Simulation summary

Formula & Case & Theory & Shortest H-Cu distance from the solute [Å] & Bader charge of the H solute [e] & Voronoi volume of the H solute [Å³] \\
\hline
H impurity at the fcc-Cu Σ13(431)[$\bar{1}$11] STGB & ground-state solute position, one solute per 0.98 nm² of boundary & r2SCAN meta-GGA & 1.72 & -0.27 & 7.8 \\